Simulation summary

Formula & Symmetry & Case & Functional & Result \\
\hline
(11$\bar{2}$0) rhombohedral C$_4$MoTaZr$_2$ surface & R3m & 8.0 Å film & DFT (r2SCAN) & mean nearest-neighbour distance 2.113 angstrom; slab thickness between the outermost nuclei 6.494 angstrom; shortest interatomic contact 1.860 angstrom \\
(010) orthorhombic Ge$_4$HfSc surface & Amm2 & 7.6 Å film & DFT (r2SCAN) & mean nearest-neighbour distance 2.615 angstrom; slab thickness between the outermost nuclei 6.481 angstrom; shortest interatomic contact 2.429 angstrom \\
BaMgAu2Zn & I-4m2 & (100) surface, 8.7 Å film & DFT (r2SCAN) & mean nearest-neighbour distance 2.807 angstrom; slab thickness between the outermost nuclei 6.623 angstrom; shortest interatomic contact 2.632 angstrom \\
(110) tetragonal CaLaZn surface & I4mm & 7.6 Å film & DFT (r2SCAN) & mean nearest-neighbour distance 3.085 angstrom; slab thickness between the outermost nuclei 5.244 angstrom; shortest interatomic contact 3.040 angstrom \\
(100) tetragonal AgCuIn$_2$S$_4$ surface & I$\bar{4}$2m & 14.1 Å film & DFT (r2SCAN) & mean nearest-neighbour distance 2.358 angstrom; slab thickness between the outermost nuclei 14.71 angstrom; shortest interatomic contact 2.220 angstrom \\
(100) tetragonal Co$_3$Ga surface & I4/mmm & 3.6 Å film & DFT (r2SCAN) & mean nearest-neighbour distance 2.478 angstrom; slab thickness between the outermost nuclei 1.960 angstrom; shortest interatomic contact 2.463 angstrom \\
(11$\bar{2}$0) trigonal C$_4$SiTa$_2$Zr surface & P3m1 & 6.7 Å film & DFT-PBEsol & mean nearest-neighbour distance 1.973 angstrom; slab thickness between the outermost nuclei 5.500 angstrom; shortest interatomic contact 1.804 angstrom \\
(010) orthorhombic GeInLa$_2$ surface & Amm2 & 9.2 Å film & DFT (r2SCAN) & mean nearest-neighbour distance 2.962 angstrom; slab thickness between the outermost nuclei 7.162 angstrom; shortest interatomic contact 2.753 angstrom \\
(001) monoclinic Bi$_2$Ir surface & C2/m & 17.5 Å film & DFT-PBEsol & mean nearest-neighbour distance 2.742 angstrom; slab thickness between the outermost nuclei 15.31 angstrom; shortest interatomic contact 2.681 angstrom \\
(100) monoclinic C$_5$Ta$_3$V$_2$ surface & C2/m & 4.4 Å film & DFT (r2SCAN) & mean nearest-neighbour distance 1.978 angstrom; slab thickness between the outermost nuclei 3.235 angstrom; shortest interatomic contact 1.888 angstrom \\
RbO2F2 & C2/m & (100) surface, 6.7 Å film & DFT-PBEsol & mean nearest-neighbour distance 1.797 angstrom; slab thickness between the outermost nuclei 4.158 angstrom; shortest interatomic contact 1.174 angstrom \\
2H-CuAlO2 & P63/mmc & (10-10) surface, 4.9 Å film & hybrid DFT (HSE06) & mean nearest-neighbour distance 1.833 angstrom; slab thickness between the outermost nuclei 4.224 angstrom; shortest interatomic contact 1.801 angstrom \\
(100) monoclinic Ag$_2$BaS$_2$SiTe$_2$ surface & C2 & 17.8 Å film & DFT (r2SCAN) & mean nearest-neighbour distance 2.500 angstrom; slab thickness between the outermost nuclei 18.07 angstrom; shortest interatomic contact 2.112 angstrom \\
Zr4CoPt & P4/mcc & (101) surface, 4.1 Å film & DFT (r2SCAN) & mean nearest-neighbour distance 2.520 angstrom; slab thickness between the outermost nuclei 2.629 angstrom; shortest interatomic contact 2.339 angstrom \\
strontium hexafluorotitanate & - & (110) slab, about 9 Å thick (on the ordered crystal's own axes), with Br for the outermost F & DFT-PBEsol & mean nearest-neighbour distance 2.036 angstrom; thickness between the outermost atoms 9.809 angstrom; separation between a replacement atom and the closest atom in the rest of the thin film 2.421 angstrom \\
Sc2Ge2Te5 & Cm & (010) surface, 8.8 Å film & DFT (r2SCAN) & mean nearest-neighbour distance 2.788 angstrom; slab thickness between the outermost nuclei 6.864 angstrom; shortest interatomic contact 2.697 angstrom \\
YScSi & I4/mmm & (100) surface, 4.2 Å film & DFT (r2SCAN) & mean nearest-neighbour distance 2.752 angstrom; slab thickness between the outermost nuclei 3.021 angstrom; shortest interatomic contact 2.673 angstrom \\
(110) L21 GaNi$_2$Sc surface & - & 4.2 Å film & DFT (r2SCAN) & mean nearest-neighbour distance 2.452 angstrom; slab thickness between the outermost nuclei 2.593 angstrom; shortest interatomic contact 2.448 angstrom \\
(110) half-Heusler RuSbV surface & - & 8.4 Å film & DFT (r2SCAN) & mean nearest-neighbour distance 2.421 angstrom; slab thickness between the outermost nuclei 6.944 angstrom; shortest interatomic contact 2.260 angstrom \\
monoclinic HfSe$_8$V$_2$Zr & C2/m & two-dimensional structure, 1 layer & r2SCAN+D3(BJ) & mean nearest-neighbour distance 2.565 angstrom; thickness between the outermost atoms 3.210 angstrom; lattice constant a 3.593 angstrom; cell parameter along the b axis 12.48 angstrom \\
(10$\bar{1}$0) hexagonal CHf$_2$Zn surface & P6$_3$/mmc & 8.4 Å film & DFT (r2SCAN) & mean nearest-neighbour distance 2.309 angstrom; slab thickness between the outermost nuclei 6.756 angstrom; shortest interatomic contact 2.176 angstrom \\
(111) cubic In$_2$OTi$_6$ surface & Fm$\bar{3}$m & 19.1 Å film & DFT (r2SCAN) & mean nearest-neighbour distance 2.314 angstrom; slab thickness between the outermost nuclei 17.47 angstrom; shortest interatomic contact 2.084 angstrom \\
(001) monoclinic O$_4$SbSc surface & P2$_1$/c & 7.9 Å film & hybrid DFT (HSE06) & mean nearest-neighbour distance 1.949 angstrom; slab thickness between the outermost nuclei 6.810 angstrom; shortest interatomic contact 1.880 angstrom \\
(10$\bar{1}$0) hexagonal PtSiZr surface & P6$_3$mc & 10.9 Å film & DFT (r2SCAN) & mean nearest-neighbour distance 2.548 angstrom; slab thickness between the outermost nuclei 9.468 angstrom; shortest interatomic contact 2.368 angstrom \\